DFT results

Formula; Symmetry; Functional; net spin moment [Bohr magnetons per atom]
Li2CS3; C2/c; r2SCAN meta-GGA; 0.00
NbHS2; P63/mmc; r2SCAN meta-GGA; 0.00
LiCu3O2; Ibam; HSE06 hybrid DFT; 0.00
CsHgO; I4/mmm; r2SCAN+rVV10; 0.00
CaMg2GaN3; R3m; r2SCAN meta-GGA; 0.00
Ca3PbN; Pm-3m; r2SCAN meta-GGA; 0.09
Pd6SiP; Amm2; r2SCAN meta-GGA; 0.00
LiNbSiAs; P4/nmm; r2SCAN meta-GGA; 0.00